1. Ba5B4O10F2 (C2/c, monoclinic): a photodiode's simulation (drift-diffusion, with HSE06's gap and AMSET on r2SCAN's bands) (remark: for evenly absorbed light, since the calculation absorbs none) bandwidth (BW) as a photodiode 0.99 GHz, J_sat 1195.8 A/cm²
2. Ba2Pd(AsO4)2 (C2/m), wavelength: 193, thickness: 2000, diameter: 50, bias: 3, gap: HSE06, bands: semilocal: a photodiode's simulation (drift-diffusion, with HSE06's gap and AMSET on r2SCAN's bands) bandwidth (BW) as a photodiode 0.11 GHz, quantum efficiency at a wavelength of 193 nm 100 %, bandwidth-efficiency product (BEP) 0.11 GHz, J_sat 5.0 A/cm²
3. theta-Al2O3 (C2/m): a photodiode's simulation (drift-diffusion, with HSE06's gap and AMSET on r2SCAN's bands) (remark: for evenly absorbed light, since the calculation absorbs none) bandwidth (BW) as a photodiode 1.95 GHz, J_sat 418.8 A/cm²
4. chalcopyrite MgSiP2 (I-42d): a photodiode's simulation (drift-diffusion, with HSE06's gap and AMSET on r2SCAN's bands) bandwidth (BW) as a photodiode 20.92 GHz, bandwidth-efficiency product (BEP) 20.92 GHz, J_sat 1702.7 A/cm², quantum efficiency at a wavelength of 213 nm 100 %
5. BaZn2(BO3)2 (P212121), wavelength: 193, thickness: 1000, diameter: 30, bias: 2, gap: HSE06, bands: semilocal: a photodiode's simulation (drift-diffusion, with HSE06's gap and AMSET on r2SCAN's bands) bandwidth (BW) as a photodiode 3.621 GHz, quantum efficiency at a wavelength of 193 nm 100 %, bandwidth-efficiency product (BEP) 3.62 GHz, J_sat 267.0 A/cm²
6. chalcopyrite CuBSe2 (I-42d, tetragonal): a photodiode's simulation (drift-diffusion, with HSE06's gap and AMSET on r2SCAN's bands) bandwidth (BW) as a photodiode 41.38 GHz, bandwidth-efficiency product (BEP) 0.101 GHz, J_sat 11484.1 A/cm², quantum efficiency at a wavelength of 470 nm 0.00 %
7. delafossite CuAlO2 (R-3m, rhombohedral): a photodiode's simulation (drift-diffusion, with HSE06's gap and AMSET on r2SCAN's bands) (remark: for evenly absorbed light, since the calculation absorbs none) bandwidth (BW) as a photodiode 1.11 GHz, J_sat 176.2 A/cm²
8. Tl2BeSnTe4 (I-42m, tetragonal), wavelength: 530, thickness: 500, diameter: 5, bias: 0, gap: HSE06, bands: semilocal, shift: 0.33: a photodiode's simulation (drift-diffusion from r2SCAN+rVV10 and HSE06, with an input set by hand) (remark: with an input set by hand) bandwidth (BW) as a photodiode 3.40 GHz, quantum efficiency at a wavelength of 530 nm 100 %, bandwidth-efficiency product (BEP) 3.40 GHz, J_sat 627.5 A/cm²
9. CuGa2AsS2 (I-4m2), wavelength: 355, thickness: 2000, diameter: 50, bias: 3, gap: HSE06, bands: hse06: a photodiode's simulation (drift-diffusion, with HSE06's gap and carriers and r2SCAN+rVV10's spectrum) bandwidth (BW) as a photodiode 15.69 GHz, quantum efficiency at a wavelength of 355 nm 100 %, bandwidth-efficiency product (BEP) 15.69 GHz, J_sat 739.7 A/cm²
10. GaGeO3 (P-31m, trigonal): a photodiode's simulation (drift-diffusion, with HSE06's gap and AMSET on r2SCAN's bands) bandwidth (BW) as a photodiode 9.76 GHz, bandwidth-efficiency product (BEP) 9.76 GHz, J_sat 525.5 A/cm², quantum efficiency at a wavelength of 193 nm 100 %
11. RaNiO2 (Cmcm, orthorhombic): a photodiode's simulation (drift-diffusion, with HSE06's gap and AMSET on r2SCAN+U's bands) bandwidth (BW) as a photodiode 2.19 GHz, bandwidth-efficiency product (BEP) 1.44 GHz, J_sat 1925.4 A/cm²
12. SrBiO3 (P2_1/c, monoclinic), wavelength: 580, thickness: 500, diameter: 5, bias: 0, gap: HSE06, bands: semilocal, electron mobility: 30, hole mobility: 30: a photodiode's simulation (drift-diffusion from r2SCAN and HSE06, with an input set by hand) (remark: with an input set by hand) bandwidth (BW) as a photodiode 4.03 GHz, quantum efficiency at a wavelength of 580 nm 100 %, bandwidth-efficiency product (BEP) 4.03 GHz, J_sat 617.8 A/cm²
13. TlTeI3 (P2_1/c, monoclinic), wavelength: 355, thickness: 2000, diameter: 50, bias: 3, gap: HSE06, bands: semilocal: a photodiode's simulation (drift-diffusion, with HSE06's gap and AMSET on r2SCAN's bands) bandwidth (BW) as a photodiode 0.28 GHz, quantum efficiency at a wavelength of 355 nm 100 %, bandwidth-efficiency product (BEP) 0.28 GHz, J_sat 22.9 A/cm²
14. SnSe2 (P2_1/c, monoclinic): a photodiode's simulation (drift-diffusion, with HSE06's gap and AMSET on r2SCAN's bands) bandwidth (BW) as a photodiode 3.59 GHz, bandwidth-efficiency product (BEP) 3.59 GHz, J_sat 149.2 A/cm², quantum efficiency at a wavelength of 355 nm 100 %
15. ZrSeS (P2_1/m, monoclinic), wavelength: 780, thickness: 2000, diameter: 20, bias: 3, gap: HSE06, bands: semilocal: a photodiode's simulation (drift-diffusion, with HSE06's gap and AMSET on r2SCAN's bands) bandwidth (BW) as a photodiode 1.27 GHz, quantum efficiency at a wavelength of 780 nm 14 %, bandwidth-efficiency product (BEP) 0.18 GHz, J_sat 609.6 A/cm²
16. Zr3SnO8 (P-1, triclinic), wavelength: 193, thickness: 1000, diameter: 30, bias: 2, gap: HSE06, bands: semilocal: a photodiode's simulation (drift-diffusion, with HSE06's gap and AMSET on r2SCAN's bands) bandwidth (BW) as a photodiode 5.60 GHz, quantum efficiency at a wavelength of 193 nm 100 %, bandwidth-efficiency product (BEP) 5.60 GHz, J_sat 1315.4 A/cm²
17. Mg2CdSe3 (Cc, monoclinic): a photodiode's simulation (drift-diffusion, with HSE06's gap and AMSET on r2SCAN's bands) (remark: for evenly absorbed light, since the calculation absorbs none) bandwidth (BW) as a photodiode 9.86 GHz, J_sat 2475.7 A/cm²
18. GeO2 (Fdd2): a photodiode's simulation (drift-diffusion, with HSE06's gap and AMSET on r2SCAN's bands) (remark: for evenly absorbed light, since the calculation absorbs none) bandwidth (BW) as a photodiode 0.14 GHz, J_sat 15.5 A/cm²
19. SrAl2S4 (Cccm): a photodiode's simulation (drift-diffusion, with HSE06's gap and AMSET on r2SCAN's bands) bandwidth (BW) as a photodiode 4.08 GHz, bandwidth-efficiency product (BEP) 4.08 GHz, J_sat 534.1 A/cm², quantum efficiency at a wavelength of 213 nm 100 %
20. defect chalcopyrite CdAl2S4: a photodiode's simulation (drift-diffusion, with HSE06's gap and AMSET on r2SCAN's bands) bandwidth (BW) as a photodiode 13.16 GHz, bandwidth-efficiency product (BEP) 13.16 GHz, J_sat 982.0 A/cm², quantum efficiency at a wavelength of 213 nm 100 %
21. PbBrCl (Pnma, orthorhombic): a photodiode's simulation (drift-diffusion, with HSE06's gap and AMSET on r2SCAN's bands) (remark: for evenly absorbed light, since the calculation absorbs none) bandwidth (BW) as a photodiode 0.14 GHz, J_sat 140.1 A/cm²
22. Sr4CaO5 (I4/m): a photodiode's simulation (drift-diffusion, with HSE06's gap and AMSET on r2SCAN's bands) bandwidth (BW) as a photodiode 2.41 GHz, bandwidth-efficiency product (BEP) 2.38 GHz, J_sat 589.8 A/cm², quantum efficiency at a wavelength of 248 nm 99 %
23. BaGeTeO6 (P312), wavelength: 355, thickness: 2000, diameter: 50, bias: 3, gap: HSE06, bands: semilocal: a photodiode's simulation (drift-diffusion, with HSE06's gap and AMSET on r2SCAN's bands) (remark: for evenly absorbed light, since the calculation absorbs none) bandwidth (BW) as a photodiode 0.19 GHz, J_sat 41.8 A/cm²
24. Zn3V2O8 (Cmce): a photodiode's simulation (drift-diffusion, with HSE06's gap and AMSET on r2SCAN's bands) bandwidth (BW) as a photodiode 0.65 GHz, bandwidth-efficiency product (BEP) 0.65 GHz, J_sat 72.9 A/cm², quantum efficiency at a wavelength of 248 nm 100 %